Computed values

- amorphous InGaZnO4 of low density (5.53 g/cm³), In atom (bonded to 4 O; to 5 O without the defect; 2.88 Å from the defect) at an O vacancy (charge 0; the missing O was bonded to 3 In and 1 Zn; nearest metals In at 1.7 Å, Zn at 2.0 Å, In at 2.5 Å, In at 2.9 Å and In at 2.9 Å): HSE06 on r2SCAN geometries (remark: such values missed their lab check, which had only other elements; a learned potential made the glass; the sign means little, as η is near 1) quadrupole coupling C_Q of ¹¹⁵In -231 MHz